Computed values

| crystal | space group | functional | cell volume per atom [Å³ per atom] |
|---|---|---|---|
| Pb4SnS3Te2 | I4mm | PBE | 30.9 |
| Sr2RuSnO6 | P4/mcc | MACE-MPA-0 (machine-learned potential) | 13.2 |